## ZB gallium arsenide, substitutional oxygen on the arsenic site, charge 0, spin 1/2, about C3v symmetry
HSE06 results
remark: this charge is never the stable one
net spin on all the As atoms: 0.31 electrons
net spin on all the Ga atoms: 0.60 electrons
net spin on all the O atoms: 0.09 electrons